Calculated properties

At the rev-vdW-DF2 level, TaNbAs2P2 (space group Cm) shows a calculated E_gap of 0.00 eV.

At the SevenNet-l3i5+D3(BJ) (machine-learned potential) level, LaH2F (space group P6/mmm, no. 191) shows a mean atomic volume of 16.5 Å³ per atom.

At the r2SCAN level, Zr2LaCsO6 (space group Amm2, no. 38) (ε_[010] = -1%, uniaxial) shows an average electron effective mass of 0.68 mₑ.

According to MS2, HfVCN (space group R3m, no. 160) has a density of states within about 0.2 eV of the Fermi energy of 0.423 states/eV per atom and an average Fermi velocity of 4.298 10⁵ m/s.

At the PBEsol level, Pt2ZnHgF12 (space group P-1, no. 2) shows a bulk elastic modulus of 54 GPa.

According to mBJ, lanthanum yttrium oxide (space group P-3m1, no. 164) has a harmonic mean of the directional hole effective masses of 9.033 mₑ.

At the PBE+D3(BJ) level, CuSn3O4 (space group P4mm, no. 99) shows a density of 5.917 g/cm3, a mean distance to the closest neighbouring atom of 2.065 Å, a lattice constant a of 5.411 Å, a lattice parameter c of 4.636 Å and an average distance from the Cu site to its 4 nearest neighbors of 1.961 Å.

According to PBEsol, Ni3CoFe4 (space group P4mm, no. 99) (+1.2% biaxial strain parallel to (100)) has a mean atomic volume of 10.9 Å³ per atom.